DFT results

* TiNBr (titanium nitride bromide) [No. 29], gap: HSE06, wavelength: 589, thickness: 500: r2SCAN+rVV10 with independent particles and HSE06's gap, at long wavelengths long-wavelength refractive index (IPA) 2.23, long-wavelength birefringence in the independent-particle approximation 0.129
* RbCuMn3Te4 [Imm2]: HSE06 calculated band gap Eg 0.0 eV
* Cs2HgZnF6 [Fm-3m]: HSE06 calculated minimum direct energy gap 3.80 eV
* GeOF2 [No. 36]: r2SCAN+rVV10 magnetization M 0.0 μB per atom
* Li3AuS2 [No. 72]: HSEsol magnetization M 0.0 μB per atom
* Mn2NiGa martensite [No. 119]: r²SCAN magnetization M 0.1 μB per atom
* FeRh2As [I4/mmm]: r²SCAN D_calc 10.15 g/cm3, ΔE vs. competing phases 211 meV/atom, cohesive energy Ec 4.80 eV per atom, total DOS at the Fermi energy 0.68 per eV per atom
* B3SeS4 [No. 6]: HSE06+D3 V/N 21 Å^3/atom
* KBiF4 [No. 4]: r²SCAN magnetization M 0.0 μB per atom
* Fe2SiP [No. 31]: r²SCAN calculated band gap Eg 0.0 eV
* CsZnScTe3 [No. 63]: HSE06 calculated minimum direct energy gap 1.78 eV
* InAl2P3 [P3m1]: an optimally tuned hybrid (PBE-based, with a spin-orbit correction) calculated Eg^dir − Eg (optimally tuned hybrid) 0.79 eV
* Gd4As3Te [Pm-3m]: r²SCAN magnetization M 0.0 μB per atom
* ScFe4P2 [P42/mnm]: r²SCAN modulus of rigidity 59 GPa, Young's modulus (Y) 153 GPa
* Li5Fe3O8 [No. 10]: PBE+U V/N 9 Å^3/atom
* SrBeNCl [No. 64]: r²SCAN magnetization M 0.0 μB per atom
* half-Heusler ZrCoBi: PBE magnetization M 0.0 μB per atom
* MgSeO3 (magnesium selenite) [No. 148]: vdW-DF3-opt2 enthalpy of formation -1.8 eV per atom [experimental value: MgSeO3 (amorphous): formation enthalpy -892.22 kJ/mol (298 K)]
* Sc2TeO6 [P42/mnm]: r²SCAN V/N 12 Å^3/atom
* PbFCl-type lanthanum fluoride sulfide: r²SCAN enthalpy of formation -3.5 eV per atom
* Lu2O2(SO4) [C2/c]: r2SCAN+rVV10 D_calc 7.97 g/cm3, ΔE vs. competing phases -49 meV/atom, cohesive energy Ec 6.22 eV per atom
* Li3Be2Ga2F13 [No. 143]: r²SCAN D_calc 3.03 g/cm3, ΔE vs. competing phases 61 meV/atom, cohesive energy Ec 4.59 eV per atom
* Ba2AsCl [No. 62]: r²SCAN D_calc 4.38 g/cm3, ΔE vs. competing phases 16 meV/atom, cohesive energy Ec 4.05 eV per atom
* elpasolite Rb2NaYF6: HSE06 calculated minimum direct energy gap 8.96 eV
* ordered Cs0.5K0.5FeO2 [No. 4]: r²SCAN V/N 17 Å^3/atom
* ZnMoTeO6 [P21212]: r2SCAN+rVV10 enthalpy of formation -1.7 eV per atom
* MnUOTe [P4/nmm]: r2SCAN+rVV10 magnetization M 0.2 μB per atom
* Nb2O3 [R-3c]: PBEsol V/N 11 Å^3/atom
* Rb2CdSnO4 [No. 82]: r²SCAN enthalpy of formation -1.6 eV per atom
* Cs2KAcI6 [P21/c]: r2SCAN+rVV10 magnetization M 0.0 μB per atom
* Th3Ni2S2 [R-3m], no spin: r²SCAN D_calc 9.61 g/cm3, cohesive energy Ec 6.03 eV per atom, total DOS at the Fermi energy 0.945 per eV per atom
* K2Au2SnS4 [No. 21]: r²SCAN D_calc 4.87 g/cm3, ΔE vs. competing phases 51 meV/atom, cohesive energy Ec 3.38 eV per atom [experimental value: K2Au2SnS4 (triclinic, P-1): density 4.941 g/cm³ (X-ray density from lattice parameters)]